DFT results

At the transition-state theory on rev-vdW-DF2//r2SCAN+rVV10 level, the reaction O-H* + Y(MeCp)3 → O-Y(MeCp)2* + MeCpH (Y(MeCp)3 = tris(methylcyclopentadienyl)yttrium) at a full inhibitor layer of butanethiol (bound by BuSH + OH* → C4H9S* + H2O; 3.3 per nm²) on amorphous HfO2 with 6.7 OH per nm² (1.19 nm² cell, gas at 10 Pa) (remark: not checked against measurements; a spectator ligand has slipped on or left its metal; a surface atom is drawn up, over an unknown barrier; an unconfirmed saddle; crowded by its periodic images; one patch of a glass that a learned potential made; the separated products may be too high; with estimated vibrations) shows a log₁₀ of the net reaction rate per surface site (s⁻¹) at 150 °C, side reactions ignored of -18.4, a log₁₀ of the net reaction rate per surface site (s⁻¹) at 250 °C, side reactions ignored of -15.5 and a log₁₀ of the net reaction rate per surface site (s⁻¹) at 350 °C, side reactions ignored of -13.5.
According to transition-state theory on optB88-vdW//r2SCAN+rVV10, the reaction O-H* + HfCl4 → O-HfCl3* + HCl at a full inhibitor layer of phenol (bound by phenol + OH* → C6H5O* + H2O; 4.1 per nm²), less one molecule per cell, on amorphous SiO2 with 4.1 OH per nm² (1.45 nm² cell, gas at 10 Pa) (remark: not checked against measurements; one patch of a glass that a learned potential made; the slab has a lower form; with estimated vibrations) has a log₁₀ of the net reaction rate per surface site (s⁻¹) at 150 °C, side reactions ignored of -8.1, a log₁₀ of the net reaction rate per surface site (s⁻¹) at 250 °C, side reactions ignored of -6.8 and a log₁₀ of the net reaction rate per surface site (s⁻¹) at 350 °C, side reactions ignored of -5.9.
At the transition-state theory on r2SCAN+rVV10 level, the reaction C6H9* + H2 → hexyne + H* at a full inhibitor layer of 3-hexyne (bound by hexyne → C6H9* + H*; 2.6 per nm²) on bare (001) face of TiSi$_2$ in the C54 structure (Strukturbericht notation) (1.57 nm² slab cell, gas phase at 10 Pa) (remark: this method missed its lab check on layers' densities and losses; other bonds change too; the slab has a lower form) shows a log₁₀ of the net reaction rate per surface site (s⁻¹) at 150 °C, side reactions ignored of -12.7, a log₁₀ of the net reaction rate per surface site (s⁻¹) at 250 °C, side reactions ignored of -8.5, a log₁₀ of the net reaction rate per surface site (s⁻¹) at 350 °C, side reactions ignored of -5.7 and a log₁₀ of the net reaction rate per surface site (s⁻¹) at 450 °C, side reactions ignored of -3.7.
At the transition-state theory on rev-vdW-DF2//r2SCAN+rVV10 level, the reaction MoCl5 → MoCl4* + Cl* at a full inhibitor layer of benzoic acid (bound by PhCOOH → C7H5O2* + ½ H2; 2.0 per nm²) on Mo (110), bare (1.54 nm² slab cell, gas phase at 10 Pa) (remark: not checked against measurements; the product can fall back, so it assumes a further step that takes 1 s; with estimated vibrations) shows a log₁₀ of the net reaction rate per surface site (s⁻¹) at 250 °C, side reactions ignored of -5.0, a log₁₀ of the net reaction rate per surface site (s⁻¹) at 400 °C, side reactions ignored of -4.4 and a log₁₀ of the net reaction rate per surface site (s⁻¹) at 550 °C, side reactions ignored of -6.1.
At the transition-state theory on optB88-vdW//r2SCAN+rVV10 level, the reaction Mo(PhEt)2 → C16H19Mo* + H* (by C-H scission; Mo(PhEt)2 = bis(ethylbenzene)molybdenum) at a full inhibitor layer of aniline (bound by aniline → C6H6N* + ½ H2; 2.7 per nm²), less one molecule per cell, on W (110), bare (1.48 nm² slab cell, gas phase at 10 Pa) (remark: not checked against measurements; a structure isn't fully relaxed; assumes that the H is carried off; crowded by its periodic images; with estimated vibrations) shows a log₁₀ of the net reaction rate per surface site (s⁻¹) at 150 °C, side reactions ignored of 4.2, a log₁₀ of the net reaction rate per surface site (s⁻¹) at 250 °C, side reactions ignored of 4.1 and a log₁₀ of the net reaction rate per surface site (s⁻¹) at 350 °C, side reactions ignored of 3.9.
At the transition-state theory on rev-vdW-DF2//r2SCAN+rVV10 level, the reaction Ru(EtCp)2 → C14H17Ru* + H* (by C-H scission; Ru(EtCp)2 = bis(ethylcyclopentadienyl)ruthenium) on bare TiC(100) (1.21 nm² cell, gas at 10 Pa) (remark: this method missed its lab check on sticking probabilities; crowded by its periodic images; the product can fall back, so it assumes a further step that takes 1 s; with estimated vibrations) shows a log₁₀ of the net reaction rate per surface site (s⁻¹) at 150 °C, side reactions ignored of -14.0, a log₁₀ of the net reaction rate per surface site (s⁻¹) at 250 °C, side reactions ignored of -14.0, a log₁₀ of the net reaction rate per surface site (s⁻¹) at 350 °C, side reactions ignored of -14.0 and a log₁₀ of the net reaction rate per surface site (s⁻¹) at 450 °C, side reactions ignored of -14.0.
According to transition-state theory on r2SCAN+rVV10, the reaction NiCp2 → C10H9Ni* + H* (by C-H scission, with the H going to the surface's N; NiCp2 = bis(cyclopentadienyl)nickel) on clean TiN(100) (1.16 nm² slab cell, gas phase at 10 Pa) (remark: this method missed its lab check on sticking probabilities; a higher saddle may lie on the way; a lower path may exist; the adsorbed molecule has a nearly broken bond; the product can fall back, so it assumes a further step that takes 1 s; with estimated vibrations) has a log₁₀ of the net reaction rate per surface site (s⁻¹) at 150 °C, side reactions ignored of -8.5, a log₁₀ of the net reaction rate per surface site (s⁻¹) at 250 °C, side reactions ignored of -6.9, a log₁₀ of the net reaction rate per surface site (s⁻¹) at 350 °C, side reactions ignored of -5.8 and a log₁₀ of the net reaction rate per surface site (s⁻¹) at 450 °C, side reactions ignored of -5.5.
According to transition-state theory on optB88-vdW//r2SCAN+rVV10, the reaction Ru(EtCp)(dmpd) → Ru(EtCp)* + dmpd* (Ru(EtCp)(dmpd) = (2,4-dimethylpentadienyl)(ethylcyclopentadienyl)ruthenium) on pristine cubic TaN(100), distorted (1.54 nm² slab cell, gas phase at 10 Pa) (remark: r2SCAN+rVV10 missed its lab check on sticking probabilities; a higher saddle may lie on the way; a structure isn't fully relaxed; an unconfirmed saddle; crowded by its periodic images; its electronic state is in doubt; the adsorbed molecule has a nearly broken bond; the ideal slab's distortion is peculiar to this cell; with estimated vibrations) has a log₁₀ of the net reaction rate per surface site (s⁻¹) at 150 °C, side reactions ignored of -8.4, a log₁₀ of the net reaction rate per surface site (s⁻¹) at 250 °C, side reactions ignored of -4.2, a log₁₀ of the net reaction rate per surface site (s⁻¹) at 350 °C, side reactions ignored of -1.4 and a log₁₀ of the net reaction rate per surface site (s⁻¹) at 450 °C, side reactions ignored of 0.6.
According to transition-state theory on rev-vdW-DF2//r2SCAN+rVV10, the reaction Mo(PhEt)* + H2 → Mo(H2)* + PhEt (with the co-reactant's H-H bond parted) on AlN(0001), with NH2 on three in four of the top Al atoms and NH3 on the rest, carrying the product of Mo(PhEt)2 → Mo(PhEt)* + PhEt (1.00 nm² slab cell, gas phase at 10 Pa) (remark: not checked against measurements; a lower path may exist; from a constrained structure, not a true saddle; its electronic state is in doubt; the polar slab has an unscreened field; the precursor's own reaction is doubtful; with estimated vibrations) has a log₁₀ of the net reaction rate per surface site (s⁻¹) at 150 °C, side reactions ignored of -16.2, a log₁₀ of the net reaction rate per surface site (s⁻¹) at 250 °C, side reactions ignored of -11.3, a log₁₀ of the net reaction rate per surface site (s⁻¹) at 350 °C, side reactions ignored of -8.0 and a log₁₀ of the net reaction rate per surface site (s⁻¹) at 450 °C, side reactions ignored of -5.7.
According to transition-state theory on r2SCAN+rVV10, the reaction Si-H* + Hf(MeCp)2Me(OMe) → Si-Me* + HfH(MeCp)2(OMe) (Hf(MeCp)2Me(OMe) = methoxo(methyl)bis(methylcyclopentadienyl)hafnium) on 4H-SiC(0001), with one H on each top Si atom (0.98 nm² cell, gas at 10 Pa) (remark: this method missed its lab check on sticking probabilities; a lower path may exist; on the hexagonally stacked one of this polytype's two terraces; with estimated vibrations) has a log₁₀ of the net reaction rate per surface site (s⁻¹) at 150 °C, side reactions ignored of -28.3, a log₁₀ of the net reaction rate per surface site (s⁻¹) at 250 °C, side reactions ignored of -23.7, a log₁₀ of the net reaction rate per surface site (s⁻¹) at 350 °C, side reactions ignored of -20.6 and a log₁₀ of the net reaction rate per surface site (s⁻¹) at 450 °C, side reactions ignored of -18.3.
According to transition-state theory on rev-vdW-DF2//r2SCAN+rVV10, the reaction O-H* + Ru(tmm)(CO)3 → O-Ru(CO)3(tmm·H)* (Ru(tmm)(CO)3 = tricarbonyl(trimethylenemethane)ruthenium) on GaN(0001) with 0.75 ML OH + 0.25 ML H$_2$O on the surface Ga atoms (1.05 nm² slab cell, gas phase at 10 Pa) (remark: this method missed its lab check on sticking probabilities; includes a surface proton's move; other bonds change too; the polar slab has an unscreened field; the product can fall back, so it assumes a further step that takes 1 s; the slab has a lower form; with estimated vibrations) has a log₁₀ of the net reaction rate per surface site (s⁻¹) at 150 °C, side reactions ignored of -17.3, a log₁₀ of the net reaction rate per surface site (s⁻¹) at 250 °C, side reactions ignored of -16.7, a log₁₀ of the net reaction rate per surface site (s⁻¹) at 350 °C, side reactions ignored of -16.3 and a log₁₀ of the net reaction rate per surface site (s⁻¹) at 450 °C, side reactions ignored of -15.9.
At the transition-state theory on r2SCAN+rVV10 level, the reaction Ru(C5H5)(CO)2* + H2 → RuH(CO)2* + CpH on β-Si3N4(0001) with 6.0 OH and 6.0 NH per nm², carrying the product of O-H* + RuCpEt(CO)2 → O-Ru(C5H5)(CO)2* + C2H6 (1.50 nm² slab cell, gas phase at 10 Pa) (remark: not checked against measurements; a lower path may exist; the slab has a lower form; with estimated vibrations) shows a log₁₀ of the net reaction rate per surface site (s⁻¹) at 150 °C, side reactions ignored of -17.8, a log₁₀ of the net reaction rate per surface site (s⁻¹) at 250 °C, side reactions ignored of -13.7, a log₁₀ of the net reaction rate per surface site (s⁻¹) at 350 °C, side reactions ignored of -11.0 and a log₁₀ of the net reaction rate per surface site (s⁻¹) at 450 °C, side reactions ignored of -8.9.